Computed values

Within optB88-vdW//rev-vdW-DF2, CH$_{3}$CH$_{2}$I(ad) → C$_{2}$H$_{5}$(ad) + I(ad) on Cp/Ru(0001) (Cp precoverage 1.9 × 10¹⁴ cm⁻²) (1.59 nm² cell) (remark: the same calculation in rev-vdW-DF2 missed its lab check on clean surfaces' barriers; the clean surface's cell may differ in width; further bonds break past the saddle) is found to have an energy of the transition state less that on the clean surface, both relative to the gas of 0.13 eV. CH$_{3}$CH$_{2}$OH(ad) → CH$_{3}$CHOH(ad) + H(ad) on Cp/Rh(111) (Cp precoverage 1.9 × 10¹⁴ cm⁻²) (1.57 nm² cell) was studied in r2SCAN+rVV10//rev-vdW-DF2 (remark: the same calculation in rev-vdW-DF2 missed its lab check on clean surfaces' barriers; the slab's lower magnetic state isn't used; it binds differently on the clean surface; the clean surface's cell may differ in width), where its energy of the transition state less that on the clean surface, both relative to the gas equals 0.09 eV.